compound	space group	system	functional	bulk modulus [GPa]
F4FeNi	No. 65	-	DFT (PBE)	103
HfMoN2	P-3m1	-	DFT (PBE)	288
CuHfTiP3	Pmm2	-	PET-OMat-S (machine-learned potential)	120
Ge2NbReSi2	No. 8	-	MACE-MPA-0 (machine-learned potential)	174
AsGaInN	No. 156	-	DFT (PBE)	80
RuNiAl2	P4/mmm	-	RPBE	168
Ag3Cu3In2	Pmm2	-	PET-OMat-S (machine-learned potential)	87
Pb7S5Te2	No. 12	-	PET-OMat-S (machine-learned potential)	45
AlAs2In2P5	No. 160	-	GFN1-xTB (tight binding)	49
ScAlN2	P4/mmm	-	DFT (PBE)	213
Ti4Cr2CN	P-3m1	-	PET-OMat-S (machine-learned potential)	179
RuSe2	No. 58	on the lattice of FeSe2	PET-MAD-S 1.6 (machine-learned potential)	239